Computed values

- GeSi₂O₆ (No. 5), temperature: 300: r²SCAN r2SCAN BTE lattice thermal conductivity along c at 300 K 9.75 W/(m K)
- MgCdS2 (I-42d): HSEsol electronic part of the relative permittivity (εel) 4.47, frequency of the lowest-lying optic mode at the zone centre 70 cm^-1, ω_max(Γ) with LO–TO splitting 399 cm^-1
- MgCrP₂O₇ (No. 5): r²SCAN+U frequency of the lowest-lying optic mode at the zone centre 64 cm^-1
- orthorhombic MgGeN2 (Pna21): a photodiode's simulation (drift-diffusion, with HSE06's gap and AMSET on r²SCAN's bands) bandwidth-efficiency product 0.00 GHz, QE at 355 nm 0.00 %
- BeCdSn₂As₄ (No. 121): r²SCAN+rVV10 lattice thermal conductivity along the most conductive direction at 300 K (BTE, r2SCAN) 14.97 W/(m K)
- stannite CuZn₂GaSe₄ (No. 121): r²SCAN net magnetization 0.00 μB per atom
- Pd₄AuB (No. 12): linear response in r²SCAN r2SCAN electron-phonon coupling strength 0.13
- AgCd₂AlS₄ (No. 8): HSE06 formation enthalpy -0.78 eV per atom
- Sc₃HfSi₈ (No. 25): r²SCAN volume per atom 16.6 Å³/atom
- gamma-GaSe (R3m): r²SCAN+D4 theoretical density 5.01 g/cc, energy above the convex hull of competing phases -92 meV per atom; vs expt.: GaSe (hexagonal): density = 5.03 g/cm³ (300 K)
- TlLaF4 (Pnma), temperature: 300: r²SCAN r2SCAN BTE lattice thermal conductivity along c at 300 K 0.60 W/(m K)
- LaZnGa (C2/m): r²SCAN net magnetization 0.00 μB per atom
- Li₄InSbO₆ (No. 5): r²SCAN net magnetization 0.00 μB per atom
- Cu₂MnAl Heusler alloy (No. 225), (211) surface plane: r²SCAN electron work function 4.29 eV
- Nd₃B₂N₃ (No. 65): r²SCAN theoretical density 7.19 g/cc, energy above the convex hull of competing phases 21 meV per atom, electronic DOS g(EF) 0.23 per eV per atom
- Au₂S (digold sulfide) (No. 224): rev-vdW-DF2 theoretical density 9.55 g/cc; vs expt.: density = 11 g/cm³ (cubic, 298 K)
- Nd₃InC (No. 221): r²SCAN formation enthalpy -0.47 eV per atom
- Ra₂CuScO₄ (No. 123): HSE06, on the structure from r²SCAN, of the electrons alone, at long wavelengths optical birefringence from the HSE06 hybrid functional 0.003, refractive index n (HSE06) 2.043
- LaTi4S8 (R-3m): a learned potential, quasi-harmonic to first order, on a structure that the potential relaxed and DFT didn't axial thermal expansivity (1/c)(dc/dT) at 300 K from an ML potential 5.7 ×10⁻⁶ K⁻¹
- PtTeBr₂ (No. 2): r²SCAN+rVV10 bulk modulus 26 GPa
- Ag2CdO4 (I41/amd): r²SCANh net magnetization 0.00 μB per atom
- Rh₂VSn (No. 139): r²SCAN formation enthalpy -0.49 eV per atom
- YFe₅B₂ (No. 71), (013) surface plane: r²SCAN surface energy σ 2.38 J m⁻²
- AlCrO₃ (No. 148), temperature: 300: Boltzmann equation in PET-OMat, on a structure that the potential relaxed and DFT didn't κC/(κP + κC) at 300 K (phonon BTE, ML potential) 1.50 %, relative contribution of four-phonon processes to the scattering of heat-carrying modes at 300 K, from the Boltzmann transport equation with a machine-learned potential 2.8 %, phonon MFP at 50% of cumulative κL at 300 K from the Boltzmann transport equation with an MLIP 56.0 nm, MLIP lattice thermal conductivity in the a direction at 300 K from the phonon BTE 26.19 W/(m K), lattice thermal conductivity κb at 300 K from BTE calculations with an ML potential 26.19 W/(m K), c-axis lattice thermal conductivity at 300 K from the Boltzmann transport equation with a machine-learned potential 28.62 W/(m K)
- LiNb₂O₅ (No. 9): Meep, on r²SCAN with the gap of HSE06 wire-grid PER at 365 nm 0.4 dB, TM transmittance of the wire-grid polarizer at 365 nm 94 %
- BeP₂ (beryllium diphosphide) (No. 15): r²SCAN+rVV10 bulk modulus 97 GPa
- Ca₂HfO₄ (No. 138): r²SCAN theoretical density 5.51 g/cc, energy above the convex hull of competing phases 69 meV per atom, atomization energy per atom 6.59 eV per atom
- TiNi4P2 (P42/mnm): r²SCAN (remark: the magnetic order is undecided) largest atomic magnetic moment 0.29 Bohr magnetons, magnetic polarization J 0.10 T, magnitude of the spin polarization at the Fermi level 0.00 %, energy of the lowest non-ferromagnetic order relative to the ferromagnetic state 2 meV per magnetic atom
- MgCd₃Te₄ (No. 38), (124) surface plane: r²SCAN+rVV10 surface energy σ 0.40 J m⁻²
- HgCd₄Te₅ (No. 82), (132) surface plane: r²SCAN surface energy σ 0.25 J m⁻²
- LiScSiO4 (Pnma): HSE06 calculated bandgap energy 6.69 eV
- Hf3O3N2 (Cmcm): HSE06 largest eigenvalue of the κl tensor at 300 K (HSE06 + BTE) 18.39 W/(m K)